Formula  Case  Theory  Remark  Result
hcp Ru(0001) / one sheet of graphene / CsCl-type NiAl(110) junction  bottom first, surface-cell ratio 15:18:8, strained no more than 2.6%, each crystal rotated 18° then 19° from the previous one measured between close-packed rows, zigzag rows of the sheet  r²SCAN+rVV10  an idealized interface; a lower structure may exist  σ_Bader(Ru, bottom) 2.1 e/nm²; net Bader charge per area of the graphene -2.1 e/nm²; areal net Bader charge of the upper NiAl 0.0 e/nm²
hcp Ru(0001) / 7 atomic planes of Ta-terminated WC-type TaN(0001) / hcp Ru(0001) junction  written from the bottom layer up, lattice-matched with 16:13:16 surface cells, strains up to 1.4%, close-packed rows misoriented by 14° at the lower interface and 14° at the upper  r²SCAN  an idealized interface  σ_Bader(Ru, bottom) -5.2 e/nm²; Q_Bader/A of the TaN 10.5 e/nm²; areal Bader charge density of the top Ru -5.2 e/nm²
hcp Ru(0001) / 4 atomic planes of fcc Rh(111) / hcp Ru(0001) junction  bottom → top, ε_max = 0.4%, close-packed rows ∥  r²SCAN  an idealized interface  σ_Bader(Ru, bottom) 1.2 e/nm²; σ_Bader(Rh) -2.4 e/nm²; areal Bader charge density of the top Ru 1.2 e/nm²
hcp Ru(0001) / 1 atomic plane of bcc Mo(110) / hcp Ru(0001) junction  written from the bottom layer up, lattice-matched with 15:14:15 surface cells, strains up to 1.8%, close-packed rows misoriented by 11° at the lower interface and 11° at the upper  r²SCAN  an idealized interface; a layer is distorted or partly rebuilt  σ_Bader(Ru, bottom) -3.4 e/nm²; σ_Bader(Mo) 6.7 e/nm²; areal Bader charge density of the top Ru -3.4 e/nm²
hcp Ru(0001) / about 7 Å of melt-quenched TiO / hcp Ru(0001) junction  lowest-energy structure of 3 small-cell samples, stack written from bottom to top, close-packed directions parallel  r²SCAN  a learned potential made the glass  σ_Bader(Ru, bottom) -6.8 e/nm²; Q_Bader/A of the TiO 14.2 e/nm²; areal Bader charge density of the top Ru -7.4 e/nm²
the hcp Ru(0001) / 3 atomic planes of Ta-terminated rock-salt TaN(111) / CsCl-type NiAl(110) junction  listed from the bottom up, matched at 21:16:11 surface cells, strained by up to 2.9%, each crystal's close-packed rows turned from the last one's by 11° then 11°  r²SCAN  an idealized interface  σ_Bader(Ru, bottom) -5.7 e/nm²; Q_Bader/A of the TaN 7.2 e/nm²; areal net Bader charge of the upper NiAl -1.5 e/nm²
interface between hcp Ru(0001) and fcc Ir(111)  the lowest in energy of 3 small samples, listed from the bottom up, strained by up to 0.3%, close-packed rows parallel, with about 50% of the atoms exchanged at random between the two interfacial planes  r²SCAN  the mixing is imposed, and needn't be stable  σ_Bader(Ru, bottom) 4.4 e/nm²; areal Bader charge density of the top Ir -4.4 e/nm²